Crystal & Space group & System & Functional & Remark & Result \\
\hline
BN & F-43m & Cu on B's site, charge 0, spin 1, about C2v symmetry, nucleus: N with 4 B at 1.55 to 1.57 Å, 4.02 Å from the atom with the most spin, mean of 4 alike & r2SCAN on HSE06 geometries & - & quadrupole coupling eQVzz/h of ¹⁴N -0.15 MHz; net spin on the atom (in its Voronoi cell) 0.026 electrons \\
AlN & - & Ge at the Al position neighboring a missing Al atom, charge -1, spin 1/2, about Cs symmetry, nucleus: N with 3 Al at 1.79 to 1.80 Å, 3.4 Å from the atom with the most spin, mean of 2 alike & PBEsol on HSE06 geometries & the sign means little, as η is near 1 & quadrupole coupling eQVzz/h of ¹⁴N -0.19 MHz \\
baddeleyite (ZrO$_2$) & - & N at the O position neighboring N at the O position, charge +2, spin 1, on the O site with 3 Zr at a mean 2.09 Å and the O site with 3 Zr at a mean 2.09 Å, about C1 symmetry, nucleus: N with 1 N at 1.26 Å and 3 Zr at 2.29 to 2.38 Å, part of the defect, 1.26 Å from the atom with the most spin & r2SCAN on HSE06 geometries & the ground state is unsure & quadrupole coupling eQVzz/h of ¹⁴N -1.49 MHz; net spin on the atom (in its Voronoi cell) 0.719 electrons \\
monoclinic HfO$_2$ & P2$_1$/c, No. 14 & N at the O position neighboring S at the O position, charge 0, spin 1/2, on the O site with 4 Hf at a mean 2.20 Å and the O site with 3 Hf at a mean 2.08 Å, about C1 symmetry, nucleus: N with 4 Hf at 2.14 to 2.33 Å, part of the defect and with the most spin & r2SCAN on HSE06 geometries & this charge is never the stable one & quadrupole coupling eQVzz/h of ¹⁴N 3.59 MHz; net spin on the atom (in its Voronoi cell) 0.435 electrons \\